DFT results

AlB2-type niobium diboride (P6/mmm) by GGA-PBEsol (remark: without LO-TO splitting) → highest phonon wavenumber at q = 0 (without LO–TO splitting) 815 cm-1
rocksalt strontium telluride, biaxially strained by +0.8% in the (001) plane by PET-OMat-S (machine-learned potential) → strain energy Es 1.232 meV/atom, ⟨σ∥⟩ (tension positive) 0.636 GPa
wurtzite aluminum nitride, under uniaxial strain of +1% in the [11-20] direction by PBE+D3(BJ) → computed E_gap 4.1 eV; vs experimental value: unstrained AlN (2H, P63mc): band gap = 6.2 eV (direct)
octalithium stannate (Li8SnO6) (R-3) by HSE06@PBE → computed E_gap 5.8 eV